{"formula": "FeTaV2O8", "sg": "Cmmm", "xc": "r2SCAN+U", "magnetic moment per atom [μ_B/atom]": 0.0}
{"formula": "B1 Nb6 Si2", "sg": "P-62m", "xc": "PBE", "magnetic moment per atom [μ_B/atom]": 0.0}